DFT results

Task: estimate the r²SCAN result for MnCrY2O6 (space group P21/c, No. 14) (remark: not the ground state).
Answer: maximum site-projected spin moment 3.418 Bohr magnetons

Q: What does r²SCAN give for MnY2AsO8 (space group I-4m2, No. 119)?
A: The maximum site-projected spin moment is 1.534 Bohr magnetons.

Task: estimate the HSE06 result for a neutral O vacancy (next to 1 Mo and 1 V) in MoV2TiO10 (space group P4, No. 75) (28-site supercell) (remark: doubtful: differences from other cells or methods may come from unequal k-meshes, smearings or other settings).
Answer: maximum site-projected spin moment 0.743 Bohr magnetons

Task: estimate the SOGGA result for CuCeOS (space group P4/nmm, No. 129).
Answer: maximum site-projected spin moment 0.849 Bohr magnetons